First-principles data

formula  space group  method  remark  result
SrGa2S2Se2  Cccm  PBEsol  -  hole conductivity effective mass (directional harmonic mean) 0.733 m₀; isotropic shear modulus μ (Hill approximation) 22.23 GPa; isotropic Young's modulus in the Voigt–Reuss–Hill (VRH) scheme 55.40 GPa; isotropic Poisson ratio (VRH) 0.246; polycrystalline longitudinal elastic wave velocity vl 3.904 km s⁻¹
Al2CS  I-42d  OFR2  doubtful  hole conductivity effective mass (directional harmonic mean) 0.503 m₀
LiMgBi  R-3m  MS-PBEl  -  hole conductivity effective mass (directional harmonic mean) 0.142 m₀
K2AgLiTeSe  I212121  HSE06  doubtful  hole conductivity effective mass (directional harmonic mean) 0.527 m₀
YInSSe  R3m  PBEsol  -  hole conductivity effective mass (directional harmonic mean) 0.266 m₀; isotropic shear modulus μ (Hill approximation) 19.33 GPa; isotropic Young's modulus in the Voigt–Reuss–Hill (VRH) scheme 49.64 GPa; stiffness matrix element C11 68.85 GPa; stiffness matrix element C12 22.27 GPa
NaBe4P3  R-3m  r²SCAN  -  hole conductivity effective mass (directional harmonic mean) 0.437 m₀
AgAlTe2  P4_2/m  WC  -  hole conductivity effective mass (directional harmonic mean) 0.503 m₀; stiffness matrix element C11 19.22 GPa; stiffness matrix element C12 13.02 GPa; stiffness matrix element C13 1.62 GPa; stiffness matrix element C33 24.17 GPa
CaMgSn2O6  Imm2  r²SCAN  doubtful  hole conductivity effective mass (directional harmonic mean) 1.797 m₀
KLaTi2O6  C2/m  r²SCAN  doubtful  hole conductivity effective mass (directional harmonic mean) 1.474 m₀
In2C3N6  C2/m  optB88-vdW  doubtful  hole conductivity effective mass (directional harmonic mean) 2.725 m₀
MgVI3Br  C2/m  HSE06+D3(BJ)  -  hole conductivity effective mass (directional harmonic mean) 2.052 m₀; isotropic shear modulus μ (Hill approximation) 13.70 GPa; isotropic Young's modulus in the Voigt–Reuss–Hill (VRH) scheme 34.32 GPa; highest Γ-point phonon frequency of the simulation cell 271.3 cm⁻¹; largest local magnetic moment (spin contribution) 2.782 μB; alloy formation enthalpy from the P2/m parent compounds MgVI4 and MgVBr4 10.62 meV atom⁻¹
Ga4SnAs2Se  I-42m  mTASK  -  hole conductivity effective mass (directional harmonic mean) 0.148 m₀